DFT results

bilayer of BiTeI (Te-Bi-I from the bottom) midway between AbC AbC and AbC BcA stacking, atomic planes listed from the bottom, A/B/C for anions and a/b/c for cations by HSE06-D3(BJ) on r²SCAN+rVV10 geometries (remark: not checked against measurements; sensitive to the layer spacing, which this method didn't relax) -> ΔE relative to AbC AbC stacking 41.38 meV per unit cell